Crystal  Space group  Method  Result  experiment
CaNiNb2N4  No. 63  r2SCAN  μ_0M_s 0.016 T; degree of spin polarisation at the Fermi energy 6 %  -
Mn3CrSe6  No. 146  r2SCAN  μ_0M_s 0.84 T; degree of spin polarisation at the Fermi energy 100 %  -
NaTcH2Cl8  No. 12  r2SCAN+rVV10  μ_0M_s 0.088 T; degree of spin polarisation at the Fermi energy 100 %  -
Fe3Co4Al  No. 123  r2SCAN  μ_0M_s 1.90 T; degree of spin polarisation at the Fermi energy 74 %  -
SrNbF6  No. 166  r2SCAN  μ_0M_s 0.069 T  -
YFe5Al7  No. 44  r2SCAN  μ_0M_s 0.65 T; degree of spin polarisation at the Fermi energy -23 %  YFe5Al7 (I4/mmm): saturation moment per atom = 0.446 μB (iron magnetization per formula unit)
Hf4Fe3Cu  No. 123  r2SCAN  μ_0M_s 0.047 T; degree of spin polarisation at the Fermi energy -9 %  -
EuTc(PO4)2  C2/m  r2SCAN  μ_0M_s 0.30 T; degree of spin polarisation at the Fermi energy 100 %  -
Ta2MoCo  P4/mmm  r2SCAN  μ_0M_s 0.23 T; degree of spin polarisation at the Fermi energy 60 %  -
Sr3Nb2MoO9  No. 164  r2SCAN+U  μ_0M_s 0.12 T; degree of spin polarisation at the Fermi energy -100 %  -
Ni7Pt5  No. 21  r2SCAN  μ_0M_s 0.53 T; degree of spin polarisation at the Fermi energy -53 %  -
Bi3AmRu4O14  R-3m  r2SCAN  μ_0M_s 0.23 T; degree of spin polarisation at the Fermi energy 28 %  -
Na2TlCeBr6  No. 146  r2SCAN+U  μ_0M_s 0.034 T  -
CuMnAsS4  Imma  r2SCAN  μ_0M_s 0.28 T; degree of spin polarisation at the Fermi energy 90 %  -
Mn2PtAuSb2  R3m  r2SCAN  μ_0M_s 0.84 T; degree of spin polarisation at the Fermi energy 70 %  -
ScZr3Co4  No. 47  r2SCAN  μ_0M_s 0.28 T; degree of spin polarisation at the Fermi energy 59 %  -